Computed values

Compound, System, Functional, Density of electronic states g(E) within roughly 0.2 eV on either side of the Fermi level [states/eV per atom], Average Fermi velocity [10⁵ m/s], E(ε) − E(0) [meV per atom], Mean in-plane stress σ∥ (positive = tensile) [GPa]
hexagonal argentous oxide, biaxially strained by +1.5% in the (0001) plane, r²SCAN, 0.572, 3.864, 1.038, 0.893